Computed values

| formula | theory | remark | activation energy (Ea) relative to the adsorbed reactant state [eV] |
|---|---|---|---|
| formation of CNH2* and H* from adsorbed CHNH2 on (010)-oriented ScSi with Sc/Si surface termination (Miller indices for c < a < b) | optB88-vdW//rev-vdW-DF2 | the same calculation in rev-vdW-DF2 missed its lab check; the program warned about an electronic state | 0.93 |